DFT results

According to r2SCAN, PtN2 in Pa-3 has a net spin moment of 0.00 Bohr magnetons per atom. According to r2SCAN+rVV10, Sr3BeO4 in R-3c has an average volume per atom of 14.4 Å3/atom. According to r2SCAN+U, MoCr3O6 in R3 has a net spin moment of 0.00 Bohr magnetons per atom. According to r2SCAN+rVV10, CdLu2Se4 in Imma has a rigidity modulus of 31 GPa and a Young's modulus of 79 GPa. At the r2SCAN level, Ca4SrO5 in I4/m shows a conduction-band density of states effective mass of 1.20 m0, a hole density-of-states effective mass of 5.07 m0, a smallest vertical gap to the next band up among states near the conduction band edge of 0.80 eV, a lightest principal electron mass of 0.53 m0, a largest principal value of the conduction-band effective mass tensor of 0.59 m0 and a splitting between the spin-up and spin-down conduction band minima of 0.00 eV. At the r2SCAN level, Y5Ge3 in P63/mcm shows a mean energy for a set of vacant lattice sites of 1.71 eV. At the r2SCAN, harmonic level, NbCsTeO6 in Imma shows a r2SCAN wavenumber of the lowest Γ-point optical phonon (negative when imaginary) of -99 cm^-1, a largest vibrational wavenumber at the Brillouin-zone centre (r2SCAN, LO shift omitted) of 896 cm^-1, a softest cell-doubling zone-boundary phonon in r2SCAN (imaginary frequencies given as negative) of -91 cm^-1, a softest unstable phonon frequency calculated with the r2SCAN functional (negative, or 0 if there is none) of -99 cm^-1 and a max. phonon freq. (r2SCAN) of 907 cm^-1. According to vdW-DF-cx, Ba4Cu3Si5 in R3 has a formation energy of -0.37 eV atom⁻¹. At the r2SCAN level, pentatungsten trisilicide in P4/nmm shows an incompressibility of 275 GPa. According to r2SCAN+rVV10, GdBi17As6Te18 in P1 (remark: the magnetic order is undecided) has a maximum local magnetic moment of 7.03 μB, a saturation magnetic polarisation J_s of 0.06 T and a lowest energy among non-FM spin configurations, referenced to FM of -1 meV per magnetic atom. At the r2SCAN level, the Fe42WSi13As2(001) surface in I4mm (slab: large) shows an adsorption energy E_ads of H at the r2SCAN level of -0.75 eV, an adsorption energy E_ads of S at the r2SCAN level of -1.48 eV and a hydrogen adsorption energy minus sulfur adsorption energy with the r2SCAN meta-GGA functional of 0.73 eV. At the HSEsol level, CdAg2GeS4 in Pc shows a formation energy of -0.45 eV atom⁻¹.